Calculated properties

LDA + Kubo-Greenwood on PBEsol geometries run on CoSi2 (space group Fm-3m), randomly placed Co atoms on Si sites, 5.8 per 100 lattice sites, or 9% of the Si sites, begun with parallel moments, atoms at rest, averaged over directions finished: residual resistivity of one spin channel alone (spin parallel to the starting moments) = 220 μΩ cm, residual resistivity of one spin channel alone (spin antiparallel to the starting moments) = 280 μΩ cm
r²SCAN + Kubo-Greenwood on PBEsol geometries run on non-crystalline VSi₂, melt-quenched, begun with parallel moments, atoms at rest (remark: the same calculation in PBEsol missed its lab check on glasses; such Si-rich glasses come out far too low; some moments ended antiparallel, which may not be the lowest order; not fully relaxed; this functional tends to overestimate metals' moments; a learned potential made the glass) finished: residual resistivity of one spin channel alone (spin parallel to the starting moments) = 480 μΩ cm, residual resistivity of one spin channel alone (spin antiparallel to the starting moments) = 410 μΩ cm
LDA + Kubo-Greenwood on PBEsol geometries run on Al₃Ti (space group I4/mmm, #139), antisite disorder, D022 structure, long-range order parameter 0.50, where 1 is ordered and 0 random, begun with parallel moments, atoms at rest, averaged over directions (remark: not checked against measurements; a cell changed shape, which a film might not allow; relaxed without spin) finished: residual resistivity of one spin channel alone (spin parallel to the starting moments) = 290 μΩ cm, residual resistivity of one spin channel alone (spin antiparallel to the starting moments) = 290 μΩ cm
r²SCAN + Kubo-Greenwood on PBEsol geometries run on MoSi2 (space group I4/mmm), randomly placed Mo atoms on Si sites, 12.2 per 100 lattice sites, or 18% of the Si sites, begun with parallel moments, atoms at rest, averaged over directions (remark: the true value may be far higher, owing to localization; the host has few or slow carriers, so it may be off severalfold; run without spin, though such a defect may be magnetic; a cell changed shape, which a film might not allow; this functional tends to overestimate metals' moments; relaxed without spin) finished: residual resistivity of one spin channel alone (spin parallel to the starting moments) = 690 μΩ cm, residual resistivity of one spin channel alone (spin antiparallel to the starting moments) = 690 μΩ cm
LDA + Kubo-Greenwood on PBEsol geometries run on non-crystalline Ni₆₀Al₁₅N₂₅, melt-quenched, begun with parallel moments, atoms at rest (remark: the same calculation in PBEsol missed its lab check on glasses; some light atoms bonded to each other; a learned potential made the glass) finished: residual resistivity of one spin channel alone (spin parallel to the starting moments) = 430 μΩ cm, residual resistivity of one spin channel alone (spin antiparallel to the starting moments) = 430 μΩ cm
r²SCAN + Kubo-Greenwood on PBEsol geometries run on Al2Ti (space group Cmmm), antisite disorder, long-range order parameter 0.74, where 1 is ordered and 0 random, begun with parallel moments, atoms at rest, averaged over directions (remark: not checked against measurements; this functional tends to overestimate metals' moments; relaxed without spin) finished: residual resistivity of one spin channel alone (spin parallel to the starting moments) = 300 μΩ cm, residual resistivity of one spin channel alone (spin antiparallel to the starting moments) = 290 μΩ cm
LDA + Kubo-Greenwood on PBEsol geometries run on V₃Si (space group Pm3̄n, #223), randomly placed V vacancies, 6.2 per 100 lattice sites, or 8% of the V sites, begun with parallel moments, atoms at rest, averaged over directions finished: residual resistivity of one spin channel alone (spin parallel to the starting moments) = 210 μΩ cm, residual resistivity of one spin channel alone (spin antiparallel to the starting moments) = 210 μΩ cm